According to DD-r²SCAN, C on Si's site next to O on N's site in β-Si3N4 in P63/m (in its lowest form at each charge) (remark: not checked against measurements) has a lowest principal value of the elastic dipole (positive if it expands the crystal) (charge -1, Fermi level at the valence band top) of -12.7 eV, a middle principal value of the elastic dipole (positive if it expands the crystal) (charge -1, Fermi level at the valence band top) of -7.7 eV and a highest principal value of the elastic dipole (positive if it expands the crystal) (charge -1, Fermi level at the valence band top) of 2.9 eV.
At the scalar-relativistic LDA level, the N + Se system (two neutral atoms in free space) (lowest-energy state found, zero impact parameter, as a function of c.m. collision energy) (remark: not checked against measurements) shows a distance of closest approach (at 1000 eV) of 0.3926 Å and a distance of closest approach (at 3000 eV) of 0.2472 Å.
At the rev-vdW-DF2 level, CH₃C(O)₂CHC(CH₃)O on Ni(111) (remark: some starts fell apart, so it may be short-lived) shows a shortest bond from adsorbate C to surface Ni of 2.04 Å, a shortest bond from adsorbate O to surface Ni of 1.92 Å, a longest C-C bond length within the adsorbate of 1.56 Å and a longest C-O bond length within the adsorbate of 1.47 Å.
According to ωB97M-V/SMD//B3LYP-D4, the second transition state in the aqueous cleavage of the Si-C bond of SiF-CH2 at a corner of the cage Si4(CH2)6, whose other corners bear H (a cluster model of SiC) by F⁻ (3 further explicit waters, etchant at 1 mol/L, associative path; at this point: Si-C breaks and 2 H transfers) has a Si-C Wiberg bond order (bond to the leaving group) of 0.10, an intrinsic atomic orbital charge on the central Si of 1.79 e and an intrinsic atomic orbital charge on the leaving C of -1.21 e.